{"formula": "MgZnS2", "sg": "Pmc21", "case": "interstitial Mg", "xc": "r²SCAN with HSE06 band edges", "unpaired electron count at charge +2": 0.00, "unpaired electron count at charge +1": 1}
{"formula": "BaMg2Sn2(1 0 6) slab", "sg": "P4/nmm, tetragonal", "case": "Mg3Sn termination above MgSn3", "xc": "r2SCAN meta-GGA", "Δz of surface Sn (positive away from the slab center) [angstrom]": 0.39}
{"formula": "LaGaOSe2", "sg": "Pca21", "case": "(100) surface, ending in half a plane of O over Ga", "xc": "r2SCAN meta-GGA", "Δz of surface O (positive away from the slab center) [angstrom]": -0.49}
{"formula": "SrNb4O6", "sg": "P4/mmm, tetragonal", "case": "Va_Nb×, Wyckoff position 1d at (0.5, 0.5, 0.5), in the Nb-rich limit", "xc": "r2SCAN meta-GGA", "unrelaxed formation energy E_f [eV]": 2.11, "total magnetic moment change ΔM [μB]": 0.0}
{"formula": "CuRhSnS4", "sg": "Imma", "case": "(011) surface, ending in Cu over 4 S, from the bulk band edges", "xc": "HSE06 hybrid DFT", "IP [eV]": 6.8}
{"formula": "molybdenum trioxide (MoO3)", "sg": "Pna21, orthorhombic", "case": "Va_Mo", "xc": "HSE06 hybrid DFT", "remark": "further charges may be stable", "(2+/+) charge transition level above the VBM [eV]": 0.88, "(2+/+) charge transition level below the CBM [eV]": 2.19, "(+/0) charge transition level above the VBM [eV]": 1.34, "donor ionization energy (+/0) [eV]": 1.73, "(0/2-) charge transition level above the VBM [eV]": 1.43, "(0/2-) charge transition level below the CBM [eV]": 1.65}
{"formula": "chromium germanium telluride (CrGeTe3)", "sg": "R-3, rhombohedral", "case": "Cr/Ge site exchange, charge: 0", "xc": "r²SCAN+rVV10", "formation energy of a pair of neighbouring anti-site defects [eV]": 1.95}
{"formula": "Ca4Ta2O9", "sg": "P21/c, monoclinic", "case": "F_O, atomic position 4e: 0.2, 0.7, 0.63", "xc": "r²SCAN with HSE06 band edges", "remark": "further charges may be stable", "ZPL energy for hole capture by the 0 charge state [eV]": 4.83, "reorganization energy for hole capture by the q = 0 defect [eV]": 1.07, "avg. phonon energy (h⁺ capture at q = 0) [meV]": 80, "lower-bound estimate of the Huang–Rhys parameter S for hole trapping in charge state 0": 13.4, "classical energy barrier for hole capture by multiphonon emission at charge 0 [eV]": 3.32, "PL peak position for radiative hole capture by the 0 charge state [eV]": 3.77}
{"formula": "UPt4Au(1 1 0) slab", "sg": "F-43m, cubic", "case": "2 Pt termination above UPt2Au and, on the other side, UPt2Au termination above 2 Pt", "xc": "r2SCAN meta-GGA", "surface energy γ̄ (mean of top and bottom surfaces) [J m-2]": 1.71, "mean tensile surface stress τ (in-plane average) [N/m]": 1.7}
{"formula": "AlSiTe", "sg": "R-3m, rhombohedral", "xc": "HSE06 hybrid DFT", "computed monolayer energy gap [eV]": 2.14}
{"formula": "yttrium oxytelluride (Y2O2Te)", "sg": "I4/mmm, tetragonal", "case": "Va_Y", "xc": "r²SCAN with HSE06 band edges", "remark": "further charges may be stable", "(2-/3-) charge transition level above the VBM [eV]": 0.60, "(2-/3-) charge transition level below the CBM [eV]": 1.05}
{"formula": "Y3ScO6(1 1 1) slab", "sg": "Ia-3, cubic", "case": "3 O termination above 3 O and 3 O, from the bulk band edges", "xc": "r2SCAN meta-GGA", "IP [eV]": 6.2}
{"formula": "AgZnInTe3", "sg": "Cm, monoclinic", "case": "Pm_Ag, growth conditions most conducive to defect formation", "xc": "r²SCAN+rVV10 with HSE06 band edges", "remark": "further charges may be stable", "midgap formation energy [eV]": 2.53}
{"formula": "4H-silicon carbide", "case": "Cl_C-N_i", "xc": "HSE06 hybrid DFT", "remark": "N_i can rearrange into a lower defect", "E_bind ((Cl_C–N_i)× from Cl_C• + N_i′, > 0 is attractive) [eV]": 2.71, "E_bind ((Cl_C–N_i)′ from Cl_C× + N_i′, > 0 is attractive) [eV]": 2.26}
{"formula": "BaSi(PO4)2", "sg": "C2/m", "case": "C on O's site, site 8j at 0.02 0.25 0.33", "xc": "HSE06 hybrid DFT", "remark": "further charges may be stable", "(4+/2+) charge transition level above the VBM [eV]": 1.15, "(4+/2+) charge transition level below the CBM [eV]": 6.24, "(2+/0) charge transition level above the VBM [eV]": 2.85, "(2+/0) charge transition level below the CBM [eV]": 4.55, "acceptor ionization energy (0/-) [eV]": 3.86, "(0/-) charge transition level below the CBM [eV]": 3.53}
{"formula": "Sr6Sc2Al4O15", "sg": "C2, monoclinic", "case": "N_O, Wyckoff 4c, x = 0.24, y = 0.3, z = 0.23, in the chemical potential limit that most favors the defect", "xc": "r²SCAN with HSE06 band edges", "midgap formation energy [eV]": 1.64}